r2SCAN+rVV10 run on NiSiP2 [P3m1] finished: electronic density of states near the Fermi level (within about 0.2 eV) = 0.348 states/eV per atom, mean Fermi velocity ⟨v_F⟩ = 5.820 10⁵ m/s
DFT-LDA run on Ru4Ni3, thin (100)-oriented layer, parent-cubic {221} orientation, with a thickness of about 8 Å finished: electronic density of states near the Fermi level (within about 0.2 eV) = 1.414 states/eV per atom
vdW-DF-cx run on Ir2Ni(101) surface [I4/mmm, no. 139], 10.4 Å thick film finished: electronic density of states near the Fermi level (within about 0.2 eV) = 1.404 states/eV per atom
N12-SX run on BaSnCuSe3, thin (001)-oriented layer, around 9 Å in thickness, indices relative to the ordered structure's axes finished: electronic density of states near the Fermi level (within about 0.2 eV) = 0.346 states/eV per atom
r²SCAN run on Hf3Pd2NiGaAl2, thin (010)-oriented layer, ~12 Å slab cut parallel to {10-10} of the hexagonal parent structure, with Au occupying the outermost Pd sites finished: electronic density of states near the Fermi level (within about 0.2 eV) = 0.518 states/eV per atom
GGA-PBEsol run on In4SbSe3 [I4/mmm] finished: electronic density of states near the Fermi level (within about 0.2 eV) = 0.351 states/eV per atom, G_VRH = 26.34 GPa, isotropic Young's modulus in the Voigt–Reuss–Hill (VRH) scheme = 68.85 GPa, elastic stiffness c11 = 106.7 GPa, elastic stiffness c12 = 34.93 GPa, elastic stiffness c13 = 31.47 GPa
HSE run on Nb4V2C3, thin (10-10)-oriented layer, ~9 Å slab cut parallel to {11-20} of the hexagonal parent structure, with W occupying the outermost Nb sites finished: electronic density of states near the Fermi level (within about 0.2 eV) = 0.300 states/eV per atom, spin polarization near the Fermi level = 6.80 %, largest on-site spin moment = 1.404 Bohr magnetons
r2SCAN+rVV10 run on NbSi(001) surface [P2_13, no. 198], 7.5 Å thick film finished: electronic density of states near the Fermi level (within about 0.2 eV) = 0.543 states/eV per atom
HSE run on TiNi2Cu(001) surface [Pmmn, no. 59], 13.1 Å thick film finished: electronic density of states near the Fermi level (within about 0.2 eV) = 0.434 states/eV per atom
HSEsol run on YNiAl3(001) surface [Pnma, no. 62], 15.8 Å thick film finished: electronic density of states near the Fermi level (within about 0.2 eV) = 0.329 states/eV per atom
DFT-LDA run on FePt4Pd4(110) surface [I4/mmm, no. 139], 11.6 Å thick film finished: electronic density of states near the Fermi level (within about 0.2 eV) = 1.197 states/eV per atom, spin polarization near the Fermi level = -5.00 %, largest on-site spin moment = 3.158 Bohr magnetons
r²SCAN run on Hf4TiN5(110) surface [I4/m, no. 87], 14.9 Å thick film finished: electronic density of states near the Fermi level (within about 0.2 eV) = 0.407 states/eV per atom